DFT (r2SCAN) gives CuSi$_2$P$_3$ (#44) (remark: without LO-TO splitting) a highest-frequency Γ mode without LO–TO splitting of 528 cm^-1.
HISS predicts that TaAlCu$_4$ (#216) (remark: without LO-TO splitting) has a highest-frequency Γ mode without LO–TO splitting of 364 cm^-1.
MACE-MPA-0 (machine-learned potential) predicts that In$_2$Al$_2$PSb$_3$ (#160) (remark: without LO-TO splitting) has a highest-frequency Γ mode without LO–TO splitting of 376 cm^-1.
DFT (PBEsol) gives Pb$_2$AlTaO$_6$ (#225) (remark: without LO-TO splitting) a highest-frequency Γ mode without LO–TO splitting of 829 cm^-1.
PET-MAD-S 1.6 (machine-learned potential) predicts that Ga$_4$NAs$_3$ (#25) (remark: without LO-TO splitting) has a highest-frequency Γ mode without LO–TO splitting of 534 cm^-1.
hybrid DFT (HSE06) gives aluminum orthoniobate (AlNbO$_4$) (#109) (+0.75% shear strain between [001] and [100]) (remark: without LO-TO splitting) a highest-frequency Γ mode without LO–TO splitting of 881 cm^-1.
DFT (r2SCAN) gives Li$_3$Lu$_2$ScSe$_6$ (#162) (remark: without LO-TO splitting) a highest-frequency Γ mode without LO–TO splitting of 335 cm^-1.
r2SCAN+D3(BJ) gives In3GaSe2S2 (R3m) (+2% biaxial strain in the (0001) plane, other dimensions held) (remark: without LO-TO splitting) a highest-frequency Γ mode without LO–TO splitting of 278 cm^-1.
DFT (r2SCAN) gives Nb$_3$Co$_2$Ga$_3$ (#189) (remark: without LO-TO splitting) a highest-frequency Γ mode without LO–TO splitting of 240 cm^-1.
PET-OMat-S (machine-learned potential) predicts that Sr2Au2GeSi (P4mm) (remark: without LO-TO splitting) has a highest-frequency Γ mode without LO–TO splitting of 217 cm^-1.
DFT (r2SCAN) gives Cd$_4$HgSeTe$_4$ (#160) (remark: without LO-TO splitting) a highest-frequency Γ mode without LO–TO splitting of 181 cm^-1.
WC gives GaAlN2 (P4/mmm) (at 12 GPa) (remark: without LO-TO splitting) a highest-frequency Γ mode without LO–TO splitting of 704 cm^-1.
PET-OMat-S (machine-learned potential) gives CeFeGe$_3$ (#107) (at 2.5 GPa) (remark: without LO-TO splitting) a highest-frequency Γ mode without LO–TO splitting of 326 cm^-1.
DFT (r2SCAN) gives CsAcTeSe (#160) (-1% uniaxial strain along [11-20]) (remark: without LO-TO splitting) a highest-frequency Γ mode without LO–TO splitting of 133 cm^-1.
DFT (PBEsol) predicts that MgGeP2 (I-42d) (+2.4% uniaxial strain along [001]) (remark: without LO-TO splitting) has a highest-frequency Γ mode without LO–TO splitting of 380 cm^-1.
DFT (PBEsol) gives Si2CN4 (Aea2) (-2.4% uniaxial strain along [100]) (remark: without LO-TO splitting) a highest-frequency Γ mode without LO–TO splitting of 2305 cm^-1.
DFT (r2SCAN) gives calcium dioxide (CaO$_2$) (#63) (on the lattice of SrO2) (remark: without LO-TO splitting) a highest-frequency Γ mode without LO–TO splitting of 849 cm^-1.
DFT (PBEsol) predicts that InNbCu$_4$ (#216) (remark: without LO-TO splitting) has a highest-frequency Γ mode without LO–TO splitting of 329 cm^-1.
DFT (PBEsol) gives NiPt (#166) (+0.75% biaxial strain in the (10-10) plane) (remark: without LO-TO splitting) a highest-frequency Γ mode without LO–TO splitting of 252 cm^-1.
DFT (PBEsol) predicts that Sc$_3$As$_2$S (#71) (at 10 GPa) (remark: without LO-TO splitting) has a highest-frequency Γ mode without LO–TO splitting of 346 cm^-1.
DFT (PBEsol) gives NbCoMo$_4$ (#35) (+1.6% biaxial strain in the (001) plane) (remark: without LO-TO splitting) a highest-frequency Γ mode without LO–TO splitting of 272 cm^-1.
DFT (PBEsol) predicts that Ba$_2$CoAgC (#123) (at 1.5 GPa) (remark: without LO-TO splitting) has a highest-frequency Γ mode without LO–TO splitting of 708 cm^-1.
DFT (PBEsol) predicts that Zr$_2$Pt$_2$PbSi (#160) (remark: without LO-TO splitting) has a highest-frequency Γ mode without LO–TO splitting of 286 cm^-1.
MACE-MPA-0 (machine-learned potential) predicts that Au$_3$Ag$_2$ (#12) (at 4 GPa) (remark: without LO-TO splitting) has a highest-frequency Γ mode without LO–TO splitting of 149 cm^-1.
DFT (r2SCAN) gives RuN2 (Pnnm) (at 9 GPa) (remark: without LO-TO splitting) a highest-frequency Γ mode without LO–TO splitting of 1042 cm^-1.
hybrid DFT (HSE06) predicts that LaIrGa$_3$ (#107) (remark: without LO-TO splitting) has a highest-frequency Γ mode without LO–TO splitting of 231 cm^-1.
In the lab, PtCoO2 (R-3m) shows a highest zone-centre phonon of 728 cm⁻¹ (delafossite, A1g, highest of Raman-active modes only, Raman scattering). DFT (PBEsol) gives PtCoO$_2$ delafossite (remark: without LO-TO splitting) a highest-frequency Γ mode without LO–TO splitting of 710 cm^-1.
hybrid DFT (HSE06) predicts that NiSn (#63) (remark: without LO-TO splitting) has a highest-frequency Γ mode without LO–TO splitting of 224 cm^-1.
MACE-MPA-0 (machine-learned potential) gives Ge$_3$C$_5$ (#1) (remark: without LO-TO splitting) a highest-frequency Γ mode without LO–TO splitting of 891 cm^-1.
SevenNet-l3i5 (machine-learned potential) gives Ru$_2$NiAl$_3$ (#123) (remark: without LO-TO splitting) a highest-frequency Γ mode without LO–TO splitting of 360 cm^-1.
r2SCAN+rVV10 gives HfVPtS6 (P3m1) (remark: without LO-TO splitting) a highest-frequency Γ mode without LO–TO splitting of 351 cm^-1.
SevenNet-0 (machine-learned potential) predicts that PbTe$_2$ (#140) (+6.75% shear strain between [110] and [001]) (remark: without LO-TO splitting) has a highest-frequency Γ mode without LO–TO splitting of 170 cm^-1.